Calculated properties

HSEsol gives Ca5Ag12ZnTe12 (P-31m, trigonal) a calculated fundamental gap including spin–orbit effects of 0.43 eV, a mass per unit volume of 6.59 g/cm3 and an E_compound − E_competing phases of 32 meV atom⁻¹.

HSE06 gives MnTi2O5 (Cmcm, orthorhombic) a calculated band gap of 2.69 eV.

r2SCAN gives NaCuTiO3 (C2/m, monoclinic) a net spin moment of 0.00 μ_B/atom.

r2SCAN+rVV10 gives CrTe3O12 (P2_1, monoclinic) a mass per unit volume of 5.36 g/cm3, an E_compound − E_competing phases of 30 meV atom⁻¹ and a cohesive energy of the solid of 3.99 eV atom⁻¹.

r2SCAN+rVV10 predicts that BiSb2Te3 (P-3m1, trigonal) has a shear modulus μ of 21 GPa and a modulus of elasticity in tension of 52 GPa.

r2SCAN gives the (210) surface plane of Cs2CrO4 (Pnma, orthorhombic) (no spin) a surface energy per unit area of 0.25 J/m^2.

r2SCAN gives the (103) surface plane of CaAu2Ge2 (I4/mmm, tetragonal) a surface energy per unit area of 0.59 J/m^2.

r2SCAN+rVV10 gives ordered AgInTe1.5S0.5 (C2, monoclinic) an atomic volume of 30.8 Å³ per atom.

r2SCAN+rVV10 gives SrTh2SiBiSb (P3m1, trigonal) a net spin moment of 0.00 μ_B/atom.

r2SCAN+rVV10 gives the (0001) surface plane of Sr5Pt2Cu2Sb4Cl2 (R-3m, rhombohedral) a surface energy per unit area of 0.17 J/m^2.

r2SCAN predicts that Li2MgGe (F-43m, cubic) has a compression modulus of 45 GPa.

r2SCAN+rVV10 gives the point defect V_{Ba}× in Ba2AgO3 (Immm, orthorhombic) a vacancy-induced Δμ_tot of 0.00 Bohr magnetons.

r2SCAN gives Ba2MgO2F2 (I4/mmm) an atomic volume of 16.2 Å³ per atom.

r2SCAN+U+rVV10 gives ordered W0.75Mo0.25O3 (P-1, triclinic) (no spin) a mass per unit volume of 6.87 g/cm3.

r2SCAN gives the (021) surface plane of Zn8Sc3Ti10Ta3O40 (Pm, monoclinic) a surface energy per unit area of 0.88 J/m^2.

r2SCAN+rVV10 gives CsRbAu (R3m) (remark: the magnetic order is undecided) a net spin moment of 0.13 μ_B/atom.

r2SCAN predicts that the (103) surface plane of V5W3Re10Al2 (I4/mmm, tetragonal) has a surface energy per unit area of 3.73 J/m^2.

r2SCAN gives the (114) surface plane of Nb4WSiB2 (I4/mcm, tetragonal) a surface energy per unit area of 3.06 J/m^2.

r2SCAN+rVV10 gives LaCu2AlS4 (P3121) an atomic volume of 19.8 Å³ per atom.

r2SCAN gives BaPt4Al4 (P4/nmm) a shear modulus μ of 28 GPa and a modulus of elasticity in tension of 72 GPa.

r2SCAN predicts that MgAl2SnO6 (R3, rhombohedral) has a mass per unit volume of 4.98 g/cm3, an E_compound − E_competing phases of 73 meV atom⁻¹ and a cohesive energy of the solid of 5.69 eV atom⁻¹.

r2SCAN predicts that the (100) surface plane of CdBe2Se3 (Fdd2, orthorhombic) has a surface energy per unit area of 0.39 J/m^2.

r2SCAN gives SrReO4 (I4_1/a, tetragonal) a mass per unit volume of 6.31 g/cm3, an E_compound − E_competing phases of 5 meV atom⁻¹ and a cohesive energy of the solid of 5.82 eV atom⁻¹.

r2SCAN+rVV10 predicts that SrAs2Te (Cmcm, orthorhombic) has an enthalpy of formation of -0.99 eV atom⁻¹.

r2SCAN+U gives Y11W12SbO48 (P1, triclinic) (remark: the magnetic order is undecided) a largest atom-resolved magnetic moment of 0.44 Bohr magnetons, a μ0M of 0.15 T and a magnetic energy difference ΔE = E_other − EFM (lowest-energy other order) of 0.0 meV per magnetic atom.

a learned potential, on a structure that the potential relaxed and DFT didn't predicts that Ba3LaAl8 (Pmma) has a volume after relaxation with a machine-learning interatomic potential instead of DFT of 25.78 Å³ per atom, a ΔEf with both energy and relaxation from an ML potential instead of DFT of -0.340 eV atom⁻¹ and a MLIP energy above competing phases (MLIP-relaxed structure, no DFT relaxation) of 28 meV atom⁻¹.

evGW0 from r2SCAN gives CaZn3Ti4O12 (Im-3, cubic) a minimum direct band gap (evGW0) of 4.35 eV.

r2SCAN predicts that the (211) surface plane of ZnWO4 (P-43m, cubic) has a surface energy per unit area of 0.67 J/m^2.

r2SCAN with independent particles and HSE06's gap, where absorption reaches 1 per μm predicts that Tl3Y5O12 (R-3, rhombohedral) (gap: HSE06, wavelength: 589, thickness: 500) (remark: by direct transitions alone, 0.39 eV above the indirect gap) has a photon energy at which the absorption coefficient reaches 1 μm⁻¹ of 3.19 eV.

r2SCAN predicts that YTc4Ge2 (P42/mnm) has a net spin moment of 0.00 μ_B/atom.

r2SCAN gives Zn8In2O11 (Immm, orthorhombic) an atomic volume of 11.8 Å³ per atom.

r2SCAN gives the (10-14) surface plane of YZrRe3Os (R3m, rhombohedral) a surface energy per unit area of 2.70 J/m^2.